TiNi2S4 (space group C2/m); r2SCAN; calculated density: 4.32 g/cm3; formation energy with respect to competing phases: 33 meV/atom; cohesive energy of the solid: 4.56 eV per atom; electronic DOS g(EF): 0.08 per eV per atom
Sc2Au4ZnAl (space group Pmma); r2SCAN; E_form: -0.7 eV per atom
NbAu2BaS4 (space group Cm); r2SCAN; calculated density: 6.14 g/cm3; formation energy with respect to competing phases: 52 meV/atom; cohesive energy of the solid: 4.49 eV per atom; electronic DOS g(EF): 0.26 per eV per atom
Ni2Mg5O8 (space group P-3m1); r2SCAN; calculated density: 4.03 g/cm3; formation energy with respect to competing phases: 135 meV/atom; cohesive energy of the solid: 4.94 eV per atom
CoI2O9 (space group P-3c1); r²SCAN+U; rigidity modulus: 103 GPa; E: 237 GPa
Nb5N4 (space group I4/m); r2SCAN; magnetization M: 0.0 Bohr magnetons per atom
Nb5Fe3 (space group Cmmm); r2SCAN; atomic volume: 16 Å³ per atom
TiGeRuO6 (space group Cmm2); r2SCAN; E_form: -2.1 eV per atom
Cd2Hg (space group I4/mmm); r2SCAN; atomic volume: 23 Å³ per atom
CuOHBr (space group P-1); r²SCAN+rVV10; E_form: -0.7 eV per atom
Al2MnCaO6 (space group C2); r²SCAN+U; calculated density: 3.57 g/cm3; formation energy with respect to competing phases: 10 meV/atom
cubic CdF2; r2SCAN; magnetization M: 0.0 Bohr magnetons per atom
ZnHf(1 1 1) slab (space group Pm-3m); r2SCAN; electron work function: 4.0 eV
HfMn3Co4 (space group Im-3m); r2SCAN; magnetization M: 1.7 Bohr magnetons per atom
SnSc2SiSe6 (space group C2/c); r²SCAN+rVV10; E_form: -1.2 eV per atom
Zn2PtSc(2 1 0) slab (space group Fm-3m); r2SCAN; electron work function: 4.0 eV
YNiO3 (space group Pnma); r2SCAN; atomic volume: 10 Å³ per atom
CoRhZrTe6 (space group Cm); r²SCAN+rVV10; atomic volume: 26 Å³ per atom
Bi2MnMg4Te2 (space group P3m1); r²SCAN+rVV10; maximum atomic magnetic moment μ_max: 4.33 μ_B; saturation magnetic polarisation Js: 0.00 T; energetic preference for ferromagnetism over the lowest-lying alternative ordering: -77 meV per magnetic atom
tetragonal CaSiO3 perovskite(1 1 2) slab (space group I4/mcm); r2SCAN (remark: may be polar); surface formation energy: 4.4 J/m^2
WAsO4 (space group Pmc21); r²SCAN+rVV10; atomic volume: 15 Å³ per atom
RuCaBa2Sb3 (space group P-1); r2SCAN; calculated density: 5.36 g/cm3; formation energy with respect to competing phases: 101 meV/atom; cohesive energy of the solid: 3.80 eV per atom; electronic DOS g(EF): 0.18 per eV per atom
Sc2GeSe5 (space group Imm2); r²SCAN+rVV10; E_form: -1.3 eV per atom
IrNdPbNaO6 (space group P21); r2SCAN; calculated density: 8.27 g/cm3; formation energy with respect to competing phases: 3 meV/atom